Simulation summary

rhombohedral YAc2GaO6 (R-3, no. 148) by HSE06 -> theoretical energy band gap 5.93 eV
monoclinic KLiMn2Si4O12 (C2, no. 5) by r2SCAN+U -> theoretical minimum direct energy gap 1.80 eV